First-principles data

| formula | space group | system | method | H interstitial migration barrier (MLIP) [eV] | ML-potential 3D percolation barrier for interstitial H migration [eV] |
|---|---|---|---|---|---|
| BaSrMn2O6 | P63/mmc | ion: H, by: interstitial | the learned potential PET-OMat (on structures that it relaxed and DFT didn't) | 0.60 | 0.60 |